Task: estimate the PBE0-D3(BJ) on r²SCAN+rVV10 geometries result for the reaction P=O + HCl → P(Cl)-OH of one molecule with one P=O bond in P-doped amorphous SiO2 (PSG) with eight Si atoms for every P atom (simulation cell Si32P4O74) (at one 1.45 Å bond picked as typical, with the attacked P bonded to O at 1.45, O at 1.57, O at 1.57 and O at 1.58 Å, and the double bond's O to 1 P) (remark: the same calculation in r2SCAN+rVV10 missed its lab check on reaction energies; the glass is a bond-switching model).
Answer: energy change on reaction, starting from the free gas and the gas-free glass (negative when favoured) 0.79 eV

Task: estimate the ωB97X-D3(BJ) result for gaseous SbCl3(NMe3)⁻ (doublet, anion of: trichloro(trimethylamine)antimony).
Answer: largest chlorine–antimony–nitrogen bond angle 176 deg

Q: What does HSE06 on r²SCAN geometries give for P-4m2 InAlP2 doped with 1.4×10²¹ cm⁻³ C (12.5% of the In sites) (ordered alloy, periodic array of neutral dopants, at the undoped r2SCAN lattice, site symmetry m, no spin-orbit coupling) (remark: not checked against measurements; another form is close in energy, and other methods may prefer it)?
A: The conduction valley energy at k = 0.21·Z (from Γ) relative to the CBM in the undoped host is 0.136 eV and the energy of the R-point conduction-band valley above the conduction-band minimum (undoped host) is 0.327 eV.

Task: estimate the r²SCAN on HSE06 geometries result for a H–Cd defect pair (H_{i}–Cd_{Ga}) in zinc-blende gallium(III) phosphide (F-43m) (charge -1, spin 1/2, about C3v symmetry, nucleus: Cd with 4 P at 2.50 to 2.68 Å, part of the defect, 4.18 Å from the atom with the most spin) (remark: this charge is never the stable one).
Answer: net unpaired spin inside the atomic Voronoi polyhedron 0.157 electrons

Task: estimate the r²SCAN ΔSCF on r²SCAN+rVV10 geometries result for a Fe atom (in FeHO; bonded to O, and to 2 O of the surface) of the adsorbed product of the step O-Fe(C5H5)* + H2O → O-Fe(OH)* + CpH (earlier: FeCp2 binds at O-H and loses Cp as CpH) on α-cristobalite SiO2(101) slab with single (Q3) silanols at a coverage of 4.9 nm⁻² (coverage 0.61 per nm²) (remark: not checked against measurements; the product may have lower forms; about the mean of a spin-split line; functionals disagree widely; less sure for a transition metal in a compound).
Answer: initial-state part of the Fe 2p3/2 shift (relative to Fe bonded to 10 C in gaseous FeCp2) 1.43 eV

Q: What does LAK on r²SCAN geometries give for an O atom (bonded to 1 In and 2 Ga; 3.60 Å from the defect) at interstitial H (charge +1; as a hydroxyl; nearest metals Ga at 2.4 Å, Ga at 2.5 Å, In at 2.5 Å, Ga at 2.6 Å and In at 2.8 Å) in amorphous In-Ga oxide (In:Ga = 1:2) (remark: such values missed their lab check; a learned potential made the glass)?
A: The nuclear quadrupole coupling constant C_Q of ¹⁷O is 4.74 MHz.

Task: estimate the r²SCAN+rVV10 result for a surface Hf atom (bonded to 4 O, and to 2 F of the adsorbate; 0.8 Å below the adsorbate-free surface's top heavy atom) beside reacted SiF4 (split into F3Si (on Hf and O) and F (on Hf)) on bare monoclinic-phase HfO2 (001) substrate (coverage 0.95 per nm²) (remark: the surface is metastable, as it has a lower form; other products may be lower).
Answer: distance from Hf to its nearest bonded O neighbour 1.91 angstrom, length of the longest hafnium–oxygen bond 2.13 angstrom, minimum substrate–adsorbate bond length d(Hf–F) 2.05 angstrom and longest Hf–F(ads) bond length 2.32 angstrom

Q: What does HSE06 ΔSCF on r²SCAN geometries give for Cl on C's site next to Ga on Si's site in 4H-SiC (P63mc) (4H polytype, charge 0, on the Si site with 4 C at 1.89 to 1.90 Å and the C site with 4 Si at 1.88 to 1.90 Å, atom: Si with 3 C at 1.85 Å and 3 Si at 2.48 to 2.50 Å, 2.6 Å from the defect) (remark: such values missed their lab check; the frozen core may make Si's shifts 10 to 20% too large)?
A: The Si 2p XPS chemical shift vs. the equivalent site in the defect-free crystal is -1.22 eV and the Si 2p XPS chemical shift vs. the mean of all silicon sites in the defect-free crystal is -1.24 eV.